DFT results

DFT (r2SCAN) gives hydrogen interstitial defect in amorphous In-Ga-Zn oxide of metal composition In:Ga:Zn = 3:2:1 (site average, O bonded to 1×In + 2×Ga) (remark: a learned potential made the glass; not checked against measurements) a ΔE relative to the O-site average, q = +1 of 0.07 eV. detailed balance with unit sticking on RPBE//rev-vdW-DF2 predicts that SiH$_3$F on the mixed cobalt/silicon-terminated CoSi (100) surface (remark: the same calculation in rev-vdW-DF2 missed its lab check on binding energies; some starts fell apart, so it may be short-lived) has a log10 of the rate constant for desorption in s⁻¹ at 200 °C of 9.7, a log10 of the rate constant for desorption in s⁻¹ at 300 °C of 10.8 and a log10 of the rate constant for desorption in s⁻¹ at 400 °C of 11.5. optB86b-vdW on r²SCAN geometries gives vacancy-mediated migration of Li in orthorhombic nickel monosilicide (NiSi) (space group Pnma, No. 62) (at a Si lattice site with a paired Si vacancy, cell axes ordered b < a < c) (remark: not checked against measurements; activation energies built on it missed their lab check) a migration energy along [010] of 1.12 eV, an upper bound on the migration barrier for three-dimensional diffusion of 1.52 eV and a peak energy of the highest impurity–vacancy exchange step, measured from the most strongly bound impurity–vacancy pair of 0.39 eV. one-shot HSE06 on r²SCAN+rVV10 orbitals and geometries gives a free-standing (111) film of 4 cation layers cut from polar orthorhombic (Pca21) ZrO2 (polar axis c, with 4 H2O taken up on each face and 1 × (H⁺ taken off on the positive face and H⁺ added on the negative face) per 46 Å² cell) (remark: not checked against measurements; some molecules are loosely bound and turn easily; sensitive to the arrangement of H; the k-mesh can miss a band edge) an EA (bulk band edge, positive polar face) of 1.42 eV and a χ (bulk CBM, P⁻ surface) of 0.63 eV. DFT (r2SCAN) gives an O atom (bonded to 3 In and 1 Ga; 3.00 Å from the defect) at interstitial H (charge +1; as a hydroxyl; nearest metals In at 2.5 Å, In at 2.7 Å, In at 2.7 Å, In at 2.7 Å and Zn at 2.7 Å) in a-InGaZnO (In:Ga:Zn = 2:2:1) (remark: not checked against measurements; a learned potential made the glass; includes a lasting rearrangement of the glass; without the cell's charged background, about 0.2 eV higher per unit of positive charge; with the core hole its sign may differ) an initial-state O 1s core-level shift (CLS) from the mean O binding energy in the defect-free film of -0.14 eV and an initial-state O 1s core-level binding energy shift relative to the same atom in the defect-free structure of -0.34 eV. DD-PBE0 on HSE06 geometries predicts that a missing Al atom in wurtzite aluminum nitride (charge 0, spin 3/2, about C3v symmetry, nucleus: Al with 4 N at 1.89 to 1.91 Å, 5.94 Å from the atom with the most spin) has an aluminum-27 nuclear quadrupole coupling eQV_zz/h of 2.73 MHz and a Voronoi spin population of the atom of -0.001 electrons. HSE06 at r²SCAN's lattice gives Au on Si's site next to N on Si's site in diamond cubic Si (space group Fd-3m) (charge -1, Cs symmetry) a mean bond length d_N–Si from the defect N to its 3 nearest Si atoms (64-atom host supercell, 1×1×1 k-mesh) of 1.847 angstrom. LAK + defect scattering theory gives W on the Si site in orthorhombic platinum silicide (PtSi) (space group Pnma, No. 62) (remark: not checked against measurements; the crystal distorts easily, so it may depend on the cell) a Δρ$_0$,avg/c in the dilute limit of 53.0 μΩ cm per at.%. ωB97M-V//ωB97X-D3(BJ) gives the vapor-phase ligand metathesis of Ta(CH$_3$)$_3$Cl$_2$ with Si$_2$H$_6$ giving TaH(CH$_3$)$_2$Cl$_2$ and CH$_3$SiH$_2$SiH$_3$ a κ$_{Eckart}$ (highest TS, 100 °C) of 1, a κ$_{Eckart}$ (highest TS, 200 °C) of 1, a κ$_{Eckart}$ (highest TS, 300 °C) of 1 and a κ$_{Eckart}$ (highest TS, 400 °C) of 1. LDA on rescaled PBEsol geometries gives a kink in a step parallel to the [001] direction on the (110) facet of cubic tungsten (W) (space group Im$\bar{3}$m, No. 229) (derived from the unreconstructed high-index (10 5 $\bar{1}$) face with one kink every 7.9 Å and 6.7 Å wide terraces) (remark: the same calculation in r2SCAN+rVV10 missed its lab check; negative in at least one functional, perhaps from numerical error or the kinks' interaction) a kink formation energy E$_k$ of -28 meV. HSE06 + one-dimensional multiphonon theory gives a missing C atom in 4H-silicon carbide (C k-site, spin moment 1 μB at q = +1, 0 μB at q = 0, not the ground-state structure at q = 0 but a metastable one) (remark: such values missed their lab check badly, and real capture can be far faster) a direct multiphonon hole capture cross-section at 300 K, charge state 0 of 2.7e-18 cm², a direct multiphonon hole capture cross-section at 150 K, charge state 0 of 1.3e-18 cm², a direct multiphonon hole capture cross-section at 450 K, charge state 0 of 6.9e-18 cm², a direct multiphonon hole capture coefficient at 300 K for the defect in charge state 0 of 2.4e-11 cm³/s and an E$_a$ of the hole-capture cross-section σ$_p$(T) around 300 K (initial charge state q = 0) of 0.05 eV. DFT (r2SCAN) gives an O atom (bonded to 3 In; 2.91 Å from the defect) at an O vacancy holding one H (charge +1; as H on metal; the missing O was bonded to 2 In, 1 Ga and 1 Zn; nearest metals In at 2.0 Å, In at 2.2 Å, Zn at 2.5 Å, Ga at 2.8 Å and Zn at 3.6 Å) in a-InGaZnO (In:Ga:Zn = 5:1:3) (remark: not checked against measurements; a learned potential made the glass; the structure isn't a minimum in HSE06; without the cell's charged background, about 0.2 eV higher per unit of positive charge; with the core hole its sign may differ) an initial-state O 1s core-level shift (CLS) from the mean O binding energy in the defect-free film of -0.46 eV and an initial-state O 1s core-level binding energy shift relative to the same atom in the defect-free structure of -0.04 eV.